Calculated properties

crystal  case  functional  remark  result
stack of HfO2/SiO2 on Si0.75Ge0.25(001) strained to Si  interface 1, the upper (001) face of Si0.75Ge0.25 against SiO2  HISS  one small model of the interface; the alloy is an ordered stand-in; the same calculation in HSE06 missed its lab check  valence band offset (VBM of Si0.75Ge0.25 less that of amorphous SiO2) 4.73 eV; conduction band offset (CBM of amorphous SiO2 less that of Si0.75Ge0.25) 2.64 eV
single BN sheet placed on a single polar sheet of CuBiP2Se6  √7×√7 BN on the Cu side of the 1×1 polar layer, rotated 19°, polar layer strained to match and polarized toward the interface  r2SCAN+rVV10  not checked against measurements  valence band offset (BN's edge minus the polar layer's) -0.470 eV; valence band edge of BN relative to the vacuum below the polar layer -6.505 eV
a stack of HfO2/SiO2 on Si(110)  interface 1, the upper (110) face of Si against SiO2  HISS  one small model of the interface; the same calculation in HSE06 missed its lab check  valence band offset (VBM of Si less that of amorphous SiO2) 4.04 eV; conduction band offset (CBM of amorphous SiO2 less that of Si) 3.09 eV
a stack of Hf0.5Zr0.5O2/SiO2 on Si(001)  interface 4, the lower (001) face of Si against SiO2  HISS  one small model of the interface; the same calculation in HSE06 missed its lab check  valence band offset (VBM of Si less that of amorphous SiO2) 4.29 eV; conduction band offset (CBM of amorphous SiO2 less that of Si) 2.84 eV